Computed values

PBEsol predicts that substitutional Mn on the Nb site at the 1/2⟨111⟩ 71° mixed dislocation in Nb (niobium) [No. 229] (Burgers vector b = 1/2⟨111⟩, ξ = ⟨111⟩, glide on (110), linear defect density of 1 per 8.5 Å) has a Mn nearest-neighbour distance in bulk of 2.74 Å and a net charge on the manganese atom from Löwdin population analysis, in the bulk of 0.33 e.
r2SCAN predicts that an extra Mn atom in amorphous Si3N4 (charge +1, mean over cells' lowest sites) (remark: this method missed its lab check; a learned potential made the glass; the guest binds to a flaw of the glass in some cells) has a separation of the manganese atom from its closest neighbor of 2.03 Å.
r2SCAN gives interstitial Mn in a-SiN:H with 20 at.% H (charge state +2, ground-state site in each structural model, averaged over models) (remark: this method missed its lab check; the glass is a bond-switching model; the guest binds to a flaw of the glass in some cells) a separation of the manganese atom from its closest neighbor of 2.06 Å.
r2SCAN predicts that Mn on Si's site at the Lomer edge dislocation in Si [Fd-3m] (Burgers vector 1/2⟨110⟩, line along ⟨110⟩, glide plane (001), core structure: 5/7 ring, one defect per 15.4 Å of line) (remark: the crystal between the cell's cores is strongly sheared) has a dNN(Mn), bulk, q = 0 of 2.41 Å, a net charge on the manganese atom from Löwdin population analysis, for the bulk defect with total charge 0 of 0.85 e, a Hirshfeld-projected atomic moment of manganese in the bulk for defect charge 0 of 3.49 μB and a relaxation volume Ω_rel in the bulk for charge state 0 of 2.8 Å3.
r2SCAN predicts that an interstitial Mn in OSG (SiCOH) (a quarter of bridging linkages CH2) (charge state +1, ground-state site in each structural model, averaged over models) (remark: this method missed its lab check; the glass is a bond-switching model) has a separation of the manganese atom from its closest neighbor of 2.22 Å.
r2SCAN predicts that Mn_Ge at the 30° Shockley partial in Ge (germanium) [No. 227] (Burgers vector 1/6⟨112⟩, line along ⟨110⟩, glide plane (111), core structure: glide set, with its core atoms paired along the line, one defect per 16.1 Å of line) has a nearest-neighbor distance of Mn at the dislocation core, charge state -1 of 2.47 Å, a q_Löwdin(Mn) at the dislocation core, defect charge q = -1 of 0.98 e, a m_Hirshfeld(Mn) at the dislocation core, q = -1 of 3.98 μB, a distance of the lowest-energy site from the dislocation core centre, charge state -1 of 2.1 Å and an excess Voronoi cell volume in the defect-free core at its preferred segregation site (charge state -1) of 8.5 %.
r2SCAN predicts that Mn on Al's site at the Al core of the 30° Shockley partial in AlAs [F-43m] (Burgers vector 1/6⟨112⟩, line along ⟨110⟩, glide plane (111), core structure: glide set, with its core atoms paired along the line, one defect per 16.1 Å of line) has a nearest-neighbor distance of Mn at the dislocation core, charge state +1 of 2.46 Å, a q_Löwdin(Mn) at the dislocation core, defect charge q = +1 of 1.10 e, a m_Hirshfeld(Mn) at the dislocation core, q = +1 of 4.47 μB, a distance of the lowest-energy site from the dislocation core centre, charge state +1 of 0.6 Å and an excess Voronoi cell volume in the defect-free core at its preferred segregation site (charge state +1) of 0.9 %.